{"compound": "orthorhombic MgAl₂SiN₄", "space_group": "Pmn2₁, No. 31", "system": "(110) surface plane", "method": "r2SCAN meta-GGA", "surface energy γ [J/m2]": 2.1}
{"compound": "monoclinic Th₆N₅", "space_group": "C2/m, No. 12", "system": "(11-1) surface plane", "method": "r2SCAN meta-GGA", "surface energy γ [J/m2]": 1.4}
{"compound": "KCu4As2", "space_group": "R-3m", "system": "(0001) surface", "method": "r²SCAN+rVV10", "surface energy γ [J/m2]": 0.6}
{"compound": "monoclinic RbNbS₅", "space_group": "P2₁/c, No. 14", "system": "(10-1) surface plane", "method": "r2SCAN meta-GGA", "surface energy γ [J/m2]": 0.1}
{"compound": "trigonal V₂Mn₃Al", "space_group": "P-3m1, No. 164", "system": "(01-12) surface plane", "method": "r2SCAN meta-GGA", "surface energy γ [J/m2]": 2.1}
{"compound": "Dy2CF2", "space_group": "P-3m1", "system": "(0001) surface", "method": "r²SCAN+rVV10", "surface energy γ [J/m2]": 0.6}
{"compound": "BaRuO4", "space_group": "I41/a", "system": "(112) surface", "method": "r2SCAN meta-GGA", "surface energy γ [J/m2]": 0.5}
{"compound": "rhombohedral Sc₄Ni₃Ga", "space_group": "R-3m, No. 166", "system": "(01-12) surface plane, ISPIN = 1", "method": "r2SCAN meta-GGA", "surface energy γ [J/m2]": 1.5}
{"compound": "orthorhombic ordered Mg₀.₈Zn₀.₂Se", "space_group": "Cmc2₁, No. 36", "system": "(110) surface plane", "method": "r2SCAN meta-GGA", "surface energy γ [J/m2]": 0.5}
{"compound": "rhombohedral LaWN₃", "space_group": "R3c, No. 161", "system": "(02-21) surface plane", "method": "r2SCAN meta-GGA", "surface energy γ [J/m2]": 1.5}
{"compound": "Mg6Se5S", "space_group": "C2/m", "system": "(10-1) surface", "method": "r²SCAN+rVV10", "surface energy γ [J/m2]": 0.5}
{"compound": "MnFe14Ga", "space_group": "Cmmm", "system": "(100) surface", "method": "r2SCAN meta-GGA", "surface energy γ [J/m2]": 2.2}